Computed values

With WC, we obtain for calcium lanthanum titanium oxide (CaLaTi2O6) (space group No. 155) a density of electronic states g(E) within roughly 0.2 eV on either side of the Fermi level of 0.296 states/eV per atom. With LDA, we obtain for TiPt2Se4Te2 (space group No. 164) (+2% [11-20] uniaxial strain, lateral dimensions fixed) a density of electronic states g(E) within roughly 0.2 eV on either side of the Fermi level of 0.489 states/eV per atom, a spin polarisation of the electronic states near the Fermi level of 19.24 % and a largest local magnetic moment (spin contribution) of 0.159 μB. Calculations on β-Sn (space group I41/amd) with r²SCAN+rVV10 yield a density of electronic states g(E) within roughly 0.2 eV on either side of the Fermi level of 0.435 states/eV per atom, a mean Fermi speed of 13.39 10⁵ m/s, a polarization-averaged intraband plasma energy of 9.100 eV, an intraband plasma energy for polarisation parallel to the basal plane of 9.324 eV, a ħω_p,c of 8.635 eV and a mean ρ0 × λ over crystal directions of 8.725 10⁻¹⁶ Ω m². With GGA-PBEsol, we obtain for the Ti-Nb-V-Fe compound Ti2NbV2Fe (space group No. 12) (remark: doubtful: the average over energy may be far from the value at the Fermi level itself, and can even change the other way) a density of electronic states g(E) within roughly 0.2 eV on either side of the Fermi level of 0.816 states/eV per atom. Calculations on CaZrIr2 (space group P4/mmm) with vdW-DF-cx (remark: doubtful) yield a density of electronic states g(E) within roughly 0.2 eV on either side of the Fermi level of 0.397 states/eV per atom and a mean Fermi speed of 5.079 10⁵ m/s. With r²SCAN, we obtain for TaPd2Ni (space group P4/mmm) (-1.2% biaxial strain in the (001) plane) a density of electronic states g(E) within roughly 0.2 eV on either side of the Fermi level of 1.167 states/eV per atom, a mean Fermi speed of 2.104 10⁵ m/s, a spin polarisation of the electronic states near the Fermi level of 50.32 %, a largest local magnetic moment (spin contribution) of 0.334 μB, a strain energy Es of 4.315 meV/atom and a mean in-plane normal stress in the tension-positive convention of -4.100 GPa. With WC, we obtain for the Cu-Sn compound CuSn2 (space group No. 58) a density of electronic states g(E) within roughly 0.2 eV on either side of the Fermi level of 0.397 states/eV per atom. With GGA-PBEsol, we obtain for tellurium (space group No. 221) a density of electronic states g(E) within roughly 0.2 eV on either side of the Fermi level of 0.553 states/eV per atom, a mean Fermi speed of 16.02 10⁵ m/s, a polarization-averaged intraband plasma energy of 11.00 eV and a mean ρ0 × λ over crystal directions of 6.512 10⁻¹⁶ Ω m².